Within HSE06's gap, shifted by Allen-Heine-Cardona theory (r2SCAN) and a learned potential's expansion (of a structure that only it relaxed), orthorhombic MgZn3O4 (magnesium zinc oxide) (#31) is found to have a band gap at 300 K, with r2SCAN's phonons of 2.86 eV.
B3 zinc oxide was studied in HSE06's gap, shifted by Allen-Heine-Cardona theory (r2SCAN) and a learned potential's expansion (of a structure that only it relaxed), where its band gap at 300 K, with r2SCAN's phonons equals 2.15 eV.
Within HSE06's gap, shifted by Allen-Heine-Cardona theory (r2SCAN) and a learned potential's expansion (of a structure that only it relaxed), LiCuCdGeS4 (I-4) is found to have a band gap at 300 K, with r2SCAN's phonons of 2.22 eV.
Within HSE06's gap, shifted by Allen-Heine-Cardona theory (r2SCAN) and a learned potential's expansion (of a structure that only it relaxed), L21 AlTaFe2 is found to have a band gap at 300 K, with r2SCAN's phonons of 1.74 eV.